{"compound": "Zr3VIn2C2", "space_group": "P3m1", "system": "phosphorus-on-carbon substitution (P_C) (next to 3 V and 3 Zr), 1 in 8", "method": "r2SCAN", "remark": "doubtful: the cells may be in different spin or electronic states, so their differences needn't come from the stated change", "DOS within ~0.4 eV of EF [states/eV per atom]": 0.412, "net spin magnetization integrated over the cell [μB]": 2.36}